DFT results

Task: estimate the RPBE-D3//r2SCAN+rVV10 result for ZnCl<sub>2</sub> on hydroxylated wurtzite ZnO (10-10) with 3.0 on-top OH, 3.0 bridging OH and 3.0 co-adsorbed H<sub>2</sub>O molecules per nm² (adsorbed as the whole molecule, 0.75 per square nanometre) (remark: not checked against measurements; a bond of the surface opens).
Answer: electronic adsorption energy ΔE<sub>ads</sub>, exothermic negative -1.71 eV

Task: estimate the binary-encounter-Bethe (BEB) theory on Hartree-Fock orbitals with an ωB97M-V threshold result for gaseous Zn(NEtMe)2 (name: bis(ethylmethylamido)zinc) (remark: not checked against measurements).
Answer: total electron-impact ionization cross section Q<sub>ion</sub>(50 eV) 22.2 Å², total electron-impact ionization cross section Q<sub>ion</sub>(70 eV) 23.7 Å², total electron-impact ionization cross section Q<sub>ion</sub>(100 eV) 23.3 Å², total electron-impact ionization cross section Q<sub>ion</sub>(200 eV) 19.0 Å², total electron-impact ionization cross section Q<sub>ion</sub>(500 eV) 11.5 Å² and total electron-impact ionization cross section Q<sub>ion</sub>(1000 eV) 7.09 Å²

Task: estimate the r2SCAN ΔSCF result for an O atom (bonded to 4 Hf at 2.09 to 2.26 Å; 3.6 Å into the amorphous HfO2 from the electrode's outer plane) in a stack of amorphous HfO<sub>2</sub> capacitor with W(110) electrodes and 6.2 excess O atoms per nm² (remark: atoms' shifts narrowly missed their lab check; one small model of the interface; the stack has a lower, rebuilt form; the shift's zero is unsure by a few tenths of an eV).
Answer: O 1s XPS chemical shift referenced to the average binding energy of amorphous HfO<sub>2</sub> sites 3 to 5.5 Å from the metal -0.04 eV

Task: estimate the DFT-PBEsol result for the band of the Si-H stretch of SiH2 bonded to Ge and Si (one mode per cell) at the reacting site after the step Si2H6(g) → Si2H5* + H* (at the two atoms of one dimer (bare Si and bare Ge)) on clean Si(001)-(2×1) surface (2.4 nm² supercell) (remark: not checked against measurements; the product may have lower forms; rough, from few k-points).
Answer: absolute IR intensity A per cell (E ∥ surface, both directions summed) 63 km/mol

Q: What does r2SCAN+rVV10//rev-vdW-DF2 give for CH<sub>3</sub>OH_ads → CH<sub>3</sub>O_ads + H_ads on silicon-terminated CoSi<sub>2</sub>(111) (remark: not checked against measurements)?
A: The reaction energy with each species adsorbed separately is -0.77 eV.

Q: What does ωB97M-V/SMD//B3LYP-D4 give for the first intermediate in the aqueous cleavage of the Si-N bond of Si(NH2)3-N(SiH3)2 (a cluster model of silicon nitride) by water (helped by H2SO4) (3 further explicit waters, etchant at 1 mol/L, its parts already together, associative path; at this point: adduct)?
A: The Wiberg index of the scissile Si–N bond to the leaving group is 0.75, the intrinsic atomic orbital partial charge on the central silicon atom is 1.72 e, the IAO atomic charge on the departing N atom is -1.33 e and the Wiberg bond index of the newly formed Si–O bond is 0.43.

Q: What does r2SCAN+rVV10 give for the reaction O(g) → O(surface) on aluminum (100) surface, bare before adsorption, with 6.3 × 10¹⁴ O atoms/cm² adsorbed (surface unit cell of 1.27 nm²) (remark: this method missed its lab check; a rebuilt layer, which a real surface needn't reach)?
A: The mean ΔE<sub>rxn</sub> from zero up to this coverage is -7.65 eV.

Q: What does r2SCAN+rVV10 give for the reaction Hf(NEtMe)4 → C12H31HfN4* + H* (by C-H scission, on the surface's metal atoms; Hf(NEtMe)4 = tetrakis(ethylmethylamido)hafnium) on W(110), with half a layer of O in threefold hollows (2×1) (1.13 nm² cell) (remark: crowded by its periodic images)?
A: The C–H separation at the saddle point for the bond that breaks is 1.47 Å and the lower limit on the imaginary-mode wavenumber at the TS is 747 cm-1.

Q: What does HSE06 ΔSCF on r2SCAN+rVV10 geometries give for a Cl atom (bonded to Ge; Cl-Ge 2.23 Å) of intact adsorbed GeCl4 on a-Al<sub>2</sub>O<sub>3</sub> with OH coverage of 7.2 nm⁻² (coverage 0.90 × 10¹⁴ cm⁻²) (remark: its lab check passed, but had no case like this; one small patch, and a learned potential made the glass; the surface is metastable, as it has a lower form; a bond of the surface opens)?
A: The binding energy E<sub>b</sub> of the chlorine 2p3/2 level with respect to the vacuum level of the surface without adsorbates (calibrated to one measured line) is 203.77 eV.

Q: What does RPBE//rev-vdW-DF2 give for the reaction SiHCl2* → SiCl2* + H* on Ni/Si-terminated NiSi(111)?
A: The E<sub>a</sub> from the adsorbed reactant is 0.48 eV.

Q: What does PBEsol ΔSCF on r2SCAN+rVV10 geometries give for a C atom (bonded to 3 H and N; one of 2 alike) of intact adsorbed SiMe3(NMe2) on hydroxylated monoclinic ZrO2(-111), with 4.5 bridging OH per nm² (coverage 0.75 per nm²) (remark: its lab check passed, but had no case like this; a bond of the surface opens)?
A: The binding energy E<sub>b</sub> of the carbon 1s level with respect to the vacuum level of the surface without adsorbates (calibrated to one measured line) is 289.99 eV.

Task: estimate the r2SCAN+rVV10 result for Y-doped wurtzite GaN with Y on 8.33% of cation sites (zero stress, one Ga<sub>44</sub>Y<sub>4</sub>N<sub>48</sub> SQS supercell, best unconstrained minimum-energy path found for switching 48 f.u.).
Answer: cell volume per cation at the saddle point 24.15 Å3, (c/a)_TS 1.643 and calculated bandgap (at the transition state) 2.1 eV